DFT results

the Ti adatom on Al/Ti-terminated L10 TiAl(101), ideal cut | RPBE (remark: the same calculation in r2SCAN missed its lab check on pure metals' adatoms; uses lower magnetic states in which it wasn't relaxed) | migration barrier parallel to [010]: 0.20 eV | diffusion activation energy Q = E_f + E_m along [010], stoichiometric crystal at 300 °C: 1.49 eV | E_m⊥, migration barrier perpendicular to the [010] direction: 0.53 eV | Arrhenius activation energy for diffusion (formation + migration) at right angles to [010], stoichiometric material at 300 °C: 1.82 eV
tetragonal (P42/nmc) Hf0.5Zr0.5O2:Zn with Zn at a cation-site fraction of 3.12% and compensating V_O at an O-site fraction of 1.56%, Zr16Hf15ZnO63 SQS supercell, one configuration, matched to the polar phase's (001) plane at -2% biaxial strain, own lowest-energy orientation | r²SCAN (remark: not checked against measurements; the tetragonal cell is distorted, and is tetragonal only on average) | smallest pseudocubic lattice constant: 4.948 Å | middle pseudocubic lattice parameter: 5.155 Å | largest pseudocubic lattice parameter: 5.268 Å
cadmium telluride in F-43m, four-layer ABAB-stacked (hexagonal) inclusion on (111), two interfaces together, periodic repeat of 61 Å | HSE06 on r2SCAN geometries (remark: not checked against measurements) | calculated band gap of the perfect crystal: 1.512 eV
a-InGaZnO4 at a low density of 5.24 g/cm³, In atom (bonded to 5 O and 1 H; to 5 O without the defect; 1.94 Å from the defect) at an O vacancy holding one H (charge +1; as H on metal; the missing O was bonded to 1 In, 1 Ga and 1 Zn; nearest metals Zn at 1.8 Å, In at 2.0 Å, Ga at 2.8 Å, Zn at 3.0 Å and Zn at 3.3 Å) | r²SCAN (remark: not checked against measurements; a learned potential made the glass; the structure isn't a minimum in HSE06; without the cell's charged background, about 0.2 eV higher per unit of positive charge; with the core hole its sign may differ) | initial-state In 1s binding energy relative to the average for indium in the defect-free film: 0.27 eV | initial-state contribution to the In 1s binding energy shift, referenced to the same atom with no defect present: 0.41 eV
bare Cu(111), ordered monolayer of the phosphonic acid C11H25O3P (R-PO(OH)2 → RPO3H* + ½ H2, R = undecyl), 5.21 molecules per nm², 2 per cell | optB88-vdW on rev-vdW-DF2 geometries (remark: not checked against measurements) | ΔE_rxn per molecule (vs uncoated surface + gas, negative if favourable): -2.67 eV
polar Pca2₁ phase of Hf0.5Zr0.5O2 with 6.25 cat.% Sc and compensating vacancies on 1.56% of O sites, (111) film, ε_xx = ε_yy = +3%, single SQS cell (Hf15Zr15Sc2O63), lowest unconstrained switching pathway found, 32 f.u. switched | r²SCAN (remark: not checked against measurements) | ΔE_sw (switching barrier): 12.7 meV per formula unit
rutile GeO2 in P42/mnm, Ti migration by the vacancy mechanism, path: the lowest for long-range travel along one line, on Ge's site, paired with a vacancy of Ge, charge -4 | GGA-PBEsol (remark: not checked against measurements) | migration barrier: 3.30 eV
NH2NH(a) → NH2(a) + NH(a) on the molybdenum (110) surface | rev-vdW-DF2 (remark: this method missed its lab check) | reaction barrier measured from the adsorbed reactant: 0.45 eV